DFT results

Task: estimate the HSE06 hybrid DFT result for FrRbAg$_{2}$TeSe [C2/m] (remark: doubtful: it includes the strain energy of another functional's geometry).
Answer: E$_{mix}$ (ref. FrRbAg$_{2}$Te$_{2}$ and FrRbAg$_{2}$Se$_{2}$, both P$\bar{3}$m1) 5.990 meV/atom